Simulation summary

monoclinic NiMg$_2$O$_3$ (C2/m, #12) by r²SCAN+U -> effective electron mass in the b direction 4.0 m_0, effective mass of electrons along the crystallographic a axis 4.2 m_0, out-of-plane (⊥ ab) electron effective mass m* 18 m_0
AuGeAs (C2) by DFT (r2SCAN) -> electron effective mass at 4° from the normal to the bc plane 0.45 m_0, effective mass of electrons in the plane perpendicular to that direction 0.11 m_0
rhombohedral In$_6$TeO$_{12}$ (R$\bar{3}$, #148) by DFT (r2SCAN) -> m$_n$* parallel to the (001) plane 0.21 m_0, effective mass of electrons along the crystallographic c axis 0.23 m_0
monoclinic VMn$_2$Na$_2$Se$_4$ (C2/m, #12) by DFT (r2SCAN) -> effective mass of electrons along the crystallographic a axis 2.4 m_0, effective electron mass in the b direction 4.3 m_0, out-of-plane (⊥ ab) electron effective mass m* 37 m_0